Calculated properties

hydroxylated wz-ZnO(0001) (5.6 μ-OH nm⁻²), surface Zn atom (bonded to 3 O, and to N of the adsorbate; 1.0 Å below the adsorbate-free surface's top heavy atom) beside intact adsorbed HfCp(NMe2)3, at a coverage of 0.92/nm²
functional: r2SCAN ΔSCF on r2SCAN+rVV10 geometries
remark: its lab check passed, but had no case like this; the slab has an unscreened polarization field; partly dissociated, with a bond stretched by over 18%; the slab's own field lowers the top's lines by roughly 0.2 eV against the substrate's; a bond of the surface opens
ΔBE_initial(Zn 2p3/2) vs. substrate peak: 0.06 eV